DFT results

Ag₄MnIr₃(SO₄)₈ (space group P1̄)
functional: r2SCANh
formation energy per atom: -1.2 eV atom⁻¹